First-principles data

Formula; Space group; Theory; Width of hyperbolic range [eV]; Mean interband ε2 from 800 to 2500 nm
Ca5ZnPb3; P6_3/mcm, #193; r2SCAN; 0.00; 19
SrZn3Al2; Cmcm, #63; r2SCAN; 0.00; 43
MgRhIn; P4_2/mmc, #131; r2SCAN; 0.00; 6.2
Sc6SiS4; Cmcm, #63; r2SCAN; 0.00; 32
Au7GeBi2; P-4m2; r2SCAN; 0.00; 75
ZrCo2B2; I4/mmm; r2SCAN; 0.00; 17
Ni2ZnGa2; P-3m1, #164; r2SCAN; 0.00; 18
SrCoSn3; I4mm; r2SCAN; 0.00; 35